* reaction CNH* → NH* + C* on Si-terminated TiSi(210) (axes b < c < a): optB88-vdW//rev-vdW-DF2 (remark: not checked against measurements; the surface itself rearranges) energy change of the surface reaction, each species adsorbed on its own -0.61 eV
* adsorbate-free Si(001)-(2×1) strained biaxially by −1.5% in the surface plane, reaction In (second layer) + Si (top layer) → In (top layer) + Si (second layer) (direct exchange between the top two layers; the two bonded atoms swap places directly, with no adatom or vacancy to help), periodic surface cell, 2.29 nm²: r2SCAN+rVV10 (remark: not checked against measurements; its electronic state is in doubt; the surface rearranged as it relaxed) reaction energy -0.70 eV
* the reaction Si2H6* → 2 SiH3* on Si-terminated tetragonal MoSi2(112) precovered with 12.1 O per nm², 1.24 nm² cell: RPBE//rev-vdW-DF2 (remark: not checked against measurements; the surface itself rearranges; the layer has a lower arrangement that the search missed; may include a further rebuilding of the surface) energy change of the surface reaction, each species adsorbed on its own 0.62 eV
* the reaction AlHF2* → AlHF* + F* on Al/Rh-terminated RhAl(110): r2SCAN+rVV10//rev-vdW-DF2 (remark: this method puts whole depositions too far uphill; a bond is so stretched that an adsorbate may be little more than its pieces) energy change of the surface reaction, each species adsorbed on its own 0.87 eV
* hydrogen abstraction from H2O* by hfac* yielding OH* and Hhfac* on the (0001) face of ruthenium, Hhfac: hexafluoroacetylacetone (enol), hfac: hexafluoroacetylacetonate: rev-vdW-DF2 (remark: not checked against measurements) energy change of the surface reaction, each species adsorbed on its own -0.06 eV
* dimerized (100) face of Si0.5Ge0.5 (2×1 reconstruction, every dimer atom singly H-terminated), reaction Ru(tmm)(CO)3 → Ru(tmm)(CO)2* + CO (Ru(tmm)(CO)3 = tricarbonyl(trimethylenemethane)ruthenium), simulation cell cross-section 1.22 nm²: r2SCAN+rVV10 (remark: not checked against measurements; one random arrangement of the alloy) ΔE, separated reactants → adsorbed products 0.42 eV, energy of the separated products relative to the separated reactants 0.57 eV, ΔE_des (gaseous product) 0.15 eV
* methylated amorphous SiO2 with 2.8 × 10¹⁴ Si-CH3/cm² and 1.4 × 10¹⁴ OH/cm² (SiOCH model), reaction OH* + iPrOH → OiPr* + H2O (iPrOH = isopropanol), simulation cell cross-section 1.45 nm²: ωB97M-V//r2SCAN+rVV10 (remark: not checked against measurements; one patch of a glass that a learned potential made; the slab may have a lower form) ΔE, separated reactants → adsorbed products -0.60 eV, energy of the separated products relative to the separated reactants -0.33 eV, ΔE_des (gaseous product) 0.27 eV
* reaction C2* → 2 C* on Ni-terminated δ-Ni2Si(100) (axes b < a < c): rev-vdW-DF2 (remark: not checked against measurements) energy change of the surface reaction, each species adsorbed on its own 1.12 eV
* otherwise clean Si0.75Ge0.25(001)-2×1, reaction Cl* + H* → HCl(g) (recombinative desorption) at the two atoms of one dimer (Si-Cl and Si-H), periodic surface cell, 2.41 nm²: r2SCAN+rVV10 (remark: not checked against measurements; one random arrangement of the alloy; the surface rearranged as it relaxed) ΔE_rxn (separated products) 2.88 eV, surface reaction energy excluding product desorption 2.49 eV, desorption energy of the volatile product 0.39 eV
* the reaction CCCC* → CCC* + C* on Al/Co-terminated CoAl(110): optB88-vdW//rev-vdW-DF2 (remark: not checked against measurements; the program warned about an electronic state) energy change of the surface reaction, each species adsorbed on its own 0.16 eV
* the reaction CH3* + O* → CH2* + OH* on Co(0001): RPBE//rev-vdW-DF2 (remark: not checked against measurements) energy change of the surface reaction, each species adsorbed on its own 0.46 eV
* dissociation of adsorbed SiCl3F into adsorbed SiCl2F and adsorbed Cl on the Si-terminated (021) surface of C49-TiSi2 (indexed with a < c < b): RPBE//rev-vdW-DF2 (remark: not checked against measurements) energy change of the surface reaction, each species adsorbed on its own -0.66 eV
* NH3(ads) → NH2(ads) + H(ads) on Mo(110) at a F precoverage of 7.1 nm⁻², cell cross-section 1.12 nm^2: r2SCAN+rVV10//rev-vdW-DF2 (remark: not checked against measurements) energy change of the surface reaction, each species adsorbed on its own -0.50 eV
* cyclo[C(CHCH2)CHCHCHCH](ads) + O(ads) → cyclo[C(CHCH)CHCHCHCH](ads) + OH(ads) on Ni(111): optB88-vdW//rev-vdW-DF2 (remark: not checked against measurements) energy change of the surface reaction, each species adsorbed on its own 0.24 eV
* native oxide of tungsten, modeled as amorphous WO3 with 4.1 OH per nm², reaction O-H* + MoCl5 → O-MoCl4* + HCl at a full inhibitor layer of butanethiol (bound by BuSH + OH* → C4H9S* + H2O; 4.1 per nm²), less one molecule per cell,, simulation cell cross-section 1.46 nm²: optB88-vdW//r2SCAN+rVV10 (remark: not checked against measurements; a structure isn't fully relaxed; one patch of a glass that a learned potential made) energy of the separated products relative to the separated reactants 0.47 eV
* Al(N(CH3)2)2* + TaBr5* → Al(N(CH3)2)2Br* + TaBr4* on the Al-terminated Al3Ta(110) surface: RPBE//rev-vdW-DF2 (remark: this method puts whole depositions too far uphill) energy change of the surface reaction, each species adsorbed on its own -1.51 eV
* a-Al2O3 with an OH site density of 7.2 sites/nm², reaction HexSH → C6H13S* + H* (by S-H scission; HexSH = hexanethiol), simulation cell cross-section 1.11 nm²: HSE06-D3(BJ)//r2SCAN+rVV10 (remark: not checked against measurements; one patch of a glass that a learned potential made; the slab has a lower form) ΔE, separated reactants → adsorbed products -0.85 eV
* SiClF3* dissociation to SiClF2* + F* over the Ru/Si-terminated CsCl-type RuSi(110) slab: r2SCAN+rVV10//rev-vdW-DF2 (remark: not checked against measurements) energy change of the surface reaction, each species adsorbed on its own -0.50 eV
* clean GaN(10-10) surface, reaction Al(CH3)3(g) → Al(CH3)2* + CH3* (dissociative adsorption; Al(CH3)2 goes to the N atom and CH3 to the Ga atom) at two bonded surface atoms (bare Ga and bare N), periodic surface cell, 1.32 nm²: r2SCAN+rVV10 (remark: not checked against measurements) energy of reaction, from isolated reactants to product -2.90 eV
* Nb(110) whose terrace holds 0.8 Cl atoms per nm², etch step *NbCl + *Cl → NbCl2(g) (the Nb is an adatom, and takes Cl from the terrace), 1.23 nm^2 surface supercell: rev-vdW-DF2//r2SCAN+rVV10 (remark: not checked against measurements; its electronic state is in doubt) reaction energy excluding product desorption 0.06 eV
* loss of one F atom from adsorbed CF3CO to the Ir(211) surface, leaving CF2CO* and F*: r2SCAN+rVV10//rev-vdW-DF2 (remark: not checked against measurements) energy change of the surface reaction, each species adsorbed on its own -0.41 eV
* Si30C10O55H30 model of organosilicate glass (SiCOH) with a methyl-to-silicon ratio of 1:3, reaction Si-O + NH3 → Si-NH2 + H-O of one molecule with one Si-O bond, one bond chosen as representative, 1.62 Å long, coordination 4 O at the attacked Si and 2 Si at the leaving O, angle at that O 137°: r2SCAN+rVV10 (remark: this method missed its lab check on reaction energies; the glass is a bond-switching model) ΔEr with respect to the isolated gas molecule and the empty glass host (exothermic if < 0) 1.19 eV
* cyclo[CH(SiH3)CHCHCHCH](ads) → C5H5(ads) + SiH3(ads) over Si-terminated Mo3Si (110): RPBE//rev-vdW-DF2 (remark: not checked against measurements) energy change of the surface reaction, each species adsorbed on its own -0.09 eV
* wurtzite-structure (B4) CoO(0001) with 5.7 bridging OH per nm², standing in for the native oxide of cobalt, reaction [C2H3O2]* + Ru(tmm)(CO)3 → [C2H3O2]Ru(tmm)(CO)2* + CO (Ru(tmm)(CO)3 = tricarbonyl(trimethylenemethane)ruthenium) at a full inhibitor layer of acetic acid (bound by AcOH + OH* → C2H3O2* + H2O; 5.7 per nm²), less one molecule per cell,, simulation cell cross-section 1.40 nm²: r2SCAN+rVV10 (remark: not checked against measurements) ΔE, separated reactants → adsorbed products 0.88 eV, energy of the separated products relative to the separated reactants 1.67 eV